Within LDA, PdAuCu2Sn2 (Imma) (remark: doubtful: it includes the strain energy of another functional's geometry) is found to have a mixing enthalpy with respect to P4/nmm PdCuSn and P4/nmm AuCuSn of 3.230 meV per atom.
Within LDA, PdAu<sub>3</sub>Cu<sub>4</sub>Sn<sub>4</sub> (I4mm) (remark: doubtful: it includes the strain energy of another functional's geometry) is found to have a mixing enthalpy with respect to P4/nmm PdCuSn and P4/nmm AuCuSn of 0.811 meV per atom.